Computed values

formula  symmetry  system  theory  remark  result
GaAl7N8  Cm  Sr on Ga's site, an ordered alloy  DD-RSH-CAM  -  closest strontium–nitrogen distance, charge state +2 2.26 Å; distance of the Sr atom from the lattice site, charge +2 0.14 Å; closest strontium–nitrogen distance, charge state +1 2.28 Å; distance of the Sr atom from the lattice site, charge +1 0.16 Å; closest strontium–nitrogen distance, charge state 0 2.27 Å; distance of the Sr atom from the lattice site, charge 0 0.16 Å
cubic BAs  F-43m  Bi on B's site  r²SCAN  -  net atomic charge of Bi from Bader analysis, defect charge state +2 0.50 e; net atomic charge of Bi from Bader analysis, defect charge state +1 0.51 e; net atomic charge of Bi from Bader analysis, defect charge state 0 0.56 e
zinc-blende Ge$_{0.5}$Si$_{0.5}$  -  niobium substitutional on germanium, modeled as ordered, net defect charge -1 e, N↑ − N↓ = 2  r²SCAN + T-matrix  not checked against measurements; leaves out scattering by the defect's spin or reorientation; the real, disordered material conducts heat much less well  lowest resonance frequency of phonon scattering from scattering phase shifts, sharp and broad resonances alike 2.5 THz
wurtzite gallium nitride  P6$_{3}$mc  defect pair of a scandium substitutional on gallium and a zinc substitutional on gallium, charge 0, spin 1/2, about Cs symmetry, nucleus: Sc with 4 N at 2.06 Å, part of the defect, 5.05 Å from the atom with the most spin  HSE06  -  spin-up minus spin-down electron count in the atom's Voronoi cell 0.008 electrons; s-projected spin magnetization within the atom's PAW sphere 0.001 electrons; p-orbital spin population in the atom's PAW sphere 0.002 electrons; d contribution to the site's PAW-sphere spin magnetisation 0.008 electrons
tetragonal molybdenum disilicide  I4/mmm  lanthanum substitutional on silicon  r²SCAN  not checked against measurements; may not be converged with the cell's size  solution energy of La relative to bulk La and bulk Si 4.89 eV
α-alumina  R$\bar{3}$c  defect pair of a fluorine substitutional on oxygen and a hafnium substitutional on aluminum, charge -1, spin 1/2, about C1 symmetry, nucleus: Al with 1 F at 1.76 Å and 5 O at 1.93 to 2.01 Å, 3.01 Å from the atom with the most spin  HSE06  the isotropic part lacks core polarization  smallest-magnitude principal value of the ²⁷Al hyperfine tensor 60.8 MHz; intermediate-magnitude principal component of A(²⁷Al) 61.5 MHz; principal ²⁷Al hyperfine coupling of largest magnitude 79.3 MHz
amorphous In-Ga-Zn oxide (In:Ga:Zn = 3:2:1)  -  In atom (bonded to 5 O; 3.64 Å from the defect) at an O vacancy (charge +2; the missing O was bonded to 1 In, 1 Ga and 1 Zn; nearest metals Ga at 2.1 Å, Zn at 2.1 Å, In at 2.2 Å, Ga at 3.1 Å and Ga at 3.3 Å)  LAK on r²SCAN geometries  such values missed their lab check, which had only other elements; a learned potential made the glass  C_Q(¹¹⁵In) -213 MHz
homogeneous gas-phase protolytic reaction between GeCl$_{4}$ and CH$_{3}$C(O)OH producing GeCl$_{3}$OC(CH$_{3}$)(O) and HCl  -  -  PW6B95-D3(BJ)//ωB97X-D3(BJ)  the same calculation in ωB97M-V missed its lab check on activation energies  298 K activation enthalpy for the singlet channel measured from the separated-reactant asymptote 62.5 kJ mol⁻¹
otherwise adsorbate-free GaP(110)  -  reaction Cl* + H* → HCl(g) (recombinative desorption) at two top atoms that face each other across a trough (Ga-Cl and P-H), simulation box cross-sectional area: 1.25 nm2  transition-state theory on HSE06-D3(BJ)//r²SCAN+rVV10  r2SCAN+rVV10 missed its lab check on barriers; the products lie above the transition state; the saddle may be that of another motion  log10 of the barrier-crossing rate constant (k in s⁻¹) at 400 °C 6.1; log10 of the barrier-crossing rate constant (k in s⁻¹) at 550 °C 7.6; log10 of the barrier-crossing rate constant (k in s⁻¹) at 700 °C 8.5
α-cristobalite SiO2(101) with 4.9 single silanols per nm²  -  C atom (in C10H28GeO2SbSi2; bonded to 2 H, O and C; one of 2 alike) of the adsorbed product of the step O-Ge(OEt)3* + Sb(SiMe3)3 → O-Ge(OEt)2(Sb(SiMe3)2)* + SiMe3(OEt) (earlier: Ge(OEt)4 binds at O-H and loses OEt as EtOH), coverage 0.61 per nm²  PBEsol ΔSCF on r²SCAN+rVV10 geometries  not checked against measurements; the product may have lower forms; less sure, as electrons probably drifted into a level that the hole pulls down  core-level C 1s binding-energy shift (relative to C bonded to 2 H, O and C in gaseous Ge(OEt)4) 0.03 eV
amorphous ternary oxide containing indium and gallium in a mole ratio of 1 to 2  -  Ga atom (bonded to 4 O; 2.64 Å from the defect) at interstitial H (charge -1; as a hydroxyl; nearest metals Ga at 2.5 Å, Ga at 2.5 Å, Ga at 2.5 Å, Ga at 2.6 Å and In at 2.8 Å)  HSE06 on r²SCAN geometries  such values missed their lab check; a learned potential made the glass; metals trap two of the electrons, and in HSE06 such forms are almost never as stable as charge +1; includes a lasting rearrangement of the glass  nuclear quadrupole coupling constant C_Q of ⁷¹Ga 20.3 MHz
interstitial fluorine at the (113)[1$\bar{1}$0] Σ11 symmetric tilt grain boundary of fluorite CoSi$_{2}$  -  Γ = 1/0.94 atoms/nm²  r²SCAN  not checked against measurements; it's nearly two separate defects in one place; on the faces it's nearly two separate defects; the host has moments that may be an artifact; the fracture surfaces are metastable  Rice-Wang strengthening energy per solute atom (positive = strengthening, negative = embrittling), solute left at its as-cleaved site -1.26 eV; segregation-induced change in ideal work of fracture per unit area, solute staying at its as-cleaved site -0.22 J/m^2; free-surface segregation energy from its most stable form, which pushes one Co off its site into an interstice, in bulk CoSi2 (negative if bound) (solute left where the cleavage finds it) -3.02 eV
HCl* → Cl* + H* on Si-terminated tetragonal WSi$_{2}$(112) with 8.0 Cl/nm² precoverage  -  slab area 1.24 × 10⁻¹⁴ cm² per cell  harmonic transition-state theory on optB88-vdW//rev-vdW-DF2  the same calculation in rev-vdW-DF2 missed its lab check on clean surfaces' barriers; the surface itself rearranges; the layer rearranges into a lower form than its reference; the layer has a lower arrangement that the search missed; counts from the reactant's rearranged layer; may include a further rebuilding of the surface  log₁₀ of the forward rate constant k$_{f}$ (s⁻¹) at 200 °C 5.4; log₁₀ of the forward rate constant k$_{f}$ (s⁻¹) at 300 °C 6.4; log₁₀ of the forward rate constant k$_{f}$ (s⁻¹) at 400 °C 7.1
a bilayer of WSiGeN4 (N-Si-N-W-N-Ge-N from the bottom) on MoSi2N4 in AbBcBbA BaAcAaB stacking  -  sites lettered from the bottom, anions in capitals, strained to a common lattice  LDA  not checked against measurements  VBM relative to the vacuum level above -5.807 eV; conduction-band minimum (CBM) measured from the upper-surface vacuum level -4.472 eV
wurtzite-structure BeO with 8.33% of its cation sites occupied by Mg  -  fully relaxed, one Be$_{44}$Mg$_{4}$O$_{48}$ SQS, uniform switching through the layered hexagonal (P6_3/mmc) structure  HSE06 on r²SCAN+rVV10 geometries  not checked against measurements  transition-state energy for polarization switching, relative to the initial polar state 249.2 meV per formula unit
Ti monomer at a B step, the kind with triangular microfacets, on Ti(0001)  -  -  PBEsol  the same calculation in r2SCAN+rVV10 missed its lab check on barriers; the program warned about an electronic state; functionals disagree on its spin  migration barrier along the step bottom, by hopping 0.322 eV
bare wurtzite ZnO(10$\bar{1}$0)  -  ordered monolayer of the amine C18H39N (R-NH2 → RNH2*, R = octadecyl), coverage 2.98 molecules nm⁻², 1 per surface cell  BEEF-vdW on rev-vdW-DF2 geometries  this kind of calculation missed its lab check; such changes were mostly too negative  coating-induced work function change Δφ from the vacuum level shift under flat-band conditions -2.02 eV
non-crystalline Si$_{2}$N$_{2}$O  -  reaction Si-N + H2S → Si-SH + H-N of one molecule with one Si-N bond, one representative 1.75 Å bond, attacked Si coordinated by 1 O and 3 N, leaving N by 3 Si at 87° and 134° to that bond  PBE0-D3(BJ) on r²SCAN+rVV10 geometries  the same calculation in r2SCAN+rVV10 missed its lab check on reaction energies; a learned potential made the glass; the attacked bond doesn't fully break  energy of the product minus that of the free molecule plus the empty glass 2.37 eV
TS(ReCl$_{5}$ + SiHCl$_{3}$ → Re(SiCl$_{3}$)Cl$_{4}$ + HCl, gas-phase silylation)  -  S = 1 pathway  ωB97X-D3(BJ)  -  Re···Cl separation in the bond undergoing cleavage 2.48 Å; MBO of the breaking Re–Cl bond 0.65; H···Si separation in the bond undergoing cleavage 1.82 Å; MBO of the breaking H–Si bond 0.25; bond-forming Re···Si distance 2.73 Å; MBO of the forming Re–Si bond 0.59
a-SiOCN containing 11 at.% H (Si$_{40}$O$_{40}$N$_{18}$C$_{10}$H$_{14}$ cell)  -  reaction Si-C + HBr → Si-Br + H-C of one molecule with one Si-C bond, post-reaction structure, single representative site, starting from Si-C length 1.84 Å, attacked Si coordination 1 O + 3 C, leaving C coordination 2 H + 2 Si, angles at C of 105, 109 and 114 deg to the bond  r²SCAN+rVV10  the glass is a bond-switching model  d(Si–C) between the attacked and leaving atoms 3.35 Å; interatomic distance from the attacked Si center to the Br of the reacting molecule 2.23 Å; distance between the Br of the molecule and the transferred H 4.01 Å; d(C_leaving–H_transferred) 1.09 Å
O vacancy near the interface between amorphous Al$_{2}$O$_{3}$ and monolayer WSe$_{2}$, Al$_{2}$O$_{3}$ on top  -  d = 2.1 Å from interface 2 into a-Al$_{2}$O$_{3}$, local coordination 3 × Al  TASK  one site in one model; a metastable level in HSE06; not converged with the cell's size; a lower structure may be missing; the same calculation in HSE06 missed its lab check  E(+2/+1) − E$_{v}$, 1L-WSe$_{2}$ 0.40 eV
bcc W(110)/TaN(111)/bcc W(110) junction with 7 atomic layers of N-terminated rock-salt TaN  -  stack listed bottom to top, 6:5:6 surface unit cells, maximum strain 1.3%, twist between close-packed rows of successive crystals 19° then 19°  r²SCAN  this method missed its lab check; an idealized interface  work of adhesion of the interface between the lower W and the TaN layer 2.62 J/m^2
hydroxylated hexagonal La$_{2}$O$_{3}$(0001) with a surface OH concentration of 10.0 × 10¹⁴ cm⁻²  -  reaction O-H* + SiH3(NiPr2) → O-SiH3* + HNiPr2 (first ligand exchange), slab model with a 1.20 nm² lateral cell  ωB97M-V//r²SCAN+rVV10  not checked against measurements  adsorption energy before reaction (negative if bound) -0.77 eV; net reaction energy including product desorption, from separated reactants to separated products -1.13 eV; product-complex energy relative to the separated reactants (products adsorbed, not yet desorbed) -1.55 eV; E$_{des}$ (product) 0.43 eV
Sn diffusion along the Σ11 [1$\bar{1}$0] symmetric tilt boundary with a (113) boundary plane in fcc Ir  -  -  PBEsol  the same calculation in r2SCAN missed its lab check  segregation energy from the Ir lattice interior, most stable bulk site as reference (negative = stable segregation) -0.47 eV
gaseous Hf(OiPr)  -  name: isopropoxohafnium  binary-encounter-Bethe (BEB) theory on G0W0 levels//ωB97X-D3(BJ)  not checked against measurements  Maxwellian EII rate coefficient at kT_e = 2 eV 3.1e-15 m³/s; Maxwellian EII rate coefficient at kT_e = 3 eV 1.3e-14 m³/s; Maxwellian EII rate coefficient at kT_e = 5 eV 4.7e-14 m³/s; Maxwellian EII rate coefficient at kT_e = 10 eV 1.6e-13 m³/s
Hf on Si's site near the interface of orthorhombic Hf0.5Zr0.5O2(100) on amorphous SiO2  -  1.2 Å into the amorphous SiO2 from interface 2, at a site bonded to 4 O, Fermi level at the VBM of orthorhombic Hf0.5Zr0.5O2, against hcp Hf and Si  HSE06  one site in one model; a hybrid's energy for a metal is a doubtful reference; not checked against measurements  defect formation energy in charge state 0 -1.73 eV
amorphous In-Ga-Zn oxide (In:Ga:Zn = 1:2:1)  -  O atom (neighbours Ga at 1.91 Å (which has 3 O), In at 2.09 Å (6 O), In at 2.10 Å (6 O); 3.18 Å from the defect) at an O vacancy (charge 0; the missing O was bonded to 1 In and 2 Ga; nearest metals Ga at 1.5 Å, Ga at 1.8 Å, In at 2.9 Å, In at 2.9 Å and Zn at 3.2 Å)  HSE06 ΔSCF on r²SCAN geometries  not checked against measurements; a learned potential made the glass  XPS chemical shift ΔE$_{b}$ of the O 1s level relative to its mean in the defect-free film -0.33 eV
reaction Ni(tmeda)Cl* + Al(CH3)3Cl* → Ni(tmeda)(CH3)Cl* + Al(CH3)2Cl* on Al-terminated NiAl(100)  -  tmeda: tetramethylethylenediamine  rev-vdW-DF2  this method missed its lab check; a bond is so stretched that an adsorbate may be little more than its pieces; close to its periodic image, so may depend on the cell's size; the barrier may be far too high, as the path may not begin at the reactant's lowest pose; only an estimate, as no saddle converged  activation barrier from reactants adsorbed at infinite separation 0.91 eV
homogeneous gas-phase protolytic reaction between ZrCl$_{3}$I and HI producing ZrCl$_{2}$I$_{2}$ and HCl  -  -  ωB97M-V//ωB97X-D3(BJ)  this method missed its lab check on activation energies  298 K activation enthalpy for the singlet channel measured from the separated-reactant asymptote 40.5 kJ mol⁻¹
amorphous In-Ga-Zn oxide (In:Ga:Zn = 1:4:1)  -  O atom (bonded to 3 Ga; 2.89 Å from the defect) at an O vacancy holding one H (charge +1; as H on metal; the missing O was bonded to 1 In and 2 Ga; nearest metals Ga at 2.1 Å, In at 2.5 Å, Ga at 2.6 Å, Ga at 3.2 Å and Ga at 3.4 Å)  HSE06 on r²SCAN geometries  such values missed their lab check; a learned potential made the glass  ¹⁷O quadrupolar coupling constant C_Q 5.09 MHz
amorphous ternary oxide containing indium and gallium in a mole ratio of 1 to 5  -  O atom (bonded to 1 In and 2 Ga; 1.76 Å from the defect) at interstitial H (charge +1; as a hydroxyl; nearest metals Ga at 2.5 Å, In at 2.6 Å, Ga at 2.6 Å, Ga at 2.7 Å and In at 2.8 Å)  HSE06 on r²SCAN geometries  such values missed their lab check; a learned potential made the glass  ¹⁷O quadrupolar coupling constant C_Q 5.00 MHz
bare monoclinic HfO2(-111)  -  band of the symmetric N-C stretch of CH3 bonded to N (one mode per cell) at the reacting site after the step SiMe3(NMe2) → SiMe3* + NMe2*, 1.3 nm² cell  PBEsol  not checked against measurements; the product may have lower forms  I$_{IR}$ per cell (E ⊥ surface) 16 km/mol